Simulation summary

Task: estimate the DFT-PBE result for the (112̄0) face of trigonal Au₃AgIn intermetallic in P3m1 (4.6 Å thick film).
Answer: mean nearest-neighbor separation 2.797 Å, vertical distance between the film's topmost and bottommost nuclei 2.794 Å and minimum distance between any two atoms 2.774 Å

Q: What does DFT-PBE give for the (100) face of monoclinic manganese vanadium silicide (MnVSi₂) in P2₁ (4.6 Å thick film)?
A: The ionization potential is 4.40 eV.

Q: What does PBE+D3(BJ) give for a sheet of In3GaSe3S in Pm (2 layers) (remark: doubtful)?
A: The conduction band minimum below the vacuum level is 4.56 eV.

Task: estimate the DFT-PBEsol result for tetragonal zirconium titanium nitride (ZrTiN₂) in P4/mmm (remark: doubtful: it includes the strain energy of another functional's geometry).
Answer: E_f -1.87 eV atom⁻¹

Task: estimate the DFT-PBEsol result for tetragonal HfZrZn intermetallic in I4mm.
Answer: calculated band-gap energy 0.00 eV

Task: estimate the DFT-r2SCAN result for monoclinic Fe₂SbAsS₂ in P2₁ (remark: doubtful: it includes the strain energy of another functional's geometry).
Answer: E_f -0.29 eV atom⁻¹

Q: What does DFT-PBE give for a neutral C vacancy in Ti4CN3 in Cmmm (32-atom cell)?
A: The mean outward relaxation of the nearest neighbours around the defect is 0.102 Å and the displacement d_max of the most displaced host atom is 0.132 Å.

Q: What does MACE-MPA-0+D3(BJ) (machine-learned potential) give for monoclinic In₃Al₃Sb₂P₂As₂ in Cm?
A: The cell volume per atom is 26.1 Å3/atom.

Task: estimate the PBE0@PBE result for the (110) face of tetragonal silicon disulfide (17.1 Å thick film).
Answer: calculated band-gap energy 4.17 eV

Q: What does vdW-DF-cx give for the (100) face of orthorhombic HfTiO₄ (hafnium titanate) in Pmn2₁ (3.9 Å thick film)?
A: The conduction band minimum below the vacuum level is 3.38 eV.

Task: estimate the PET-OMat-S (machine-learned potential) result for the (110) face of orthorhombic AlSb (aluminum antimonide) in Cmcm (12.5 Å thick film).
Answer: surface energy σ 0.31 J/m²

Task: estimate the DFT-r2SCAN result for monoclinic Cd₂Zn₂S₃Se in Pm.
Answer: E_f -0.84 eV atom⁻¹

Task: estimate the DFT-r2SCAN result for an Al atom occupying a Si lattice site in orthorhombic GeSiO₄ in Cmmm (1 of 8 replaced).
Answer: ΔE_sub 0.89 eV

Task: estimate the DFT-PBE result for a (101̄0) thin film of AuSn intermetallic (thickness ~12 Å, Pd replacing the outermost Sn atoms).
Answer: vacuum work function 4.62 eV

Task: estimate the DFT-PBEsol result for the (001) face of vanadium dioxide(R) (4.2 Å thick film).
Answer: surface energy σ 1.64 J/m²

Q: What does HSE06@PBE give for scheelite hafnium germanate?
A: The calculated band-gap energy is 5.94 eV.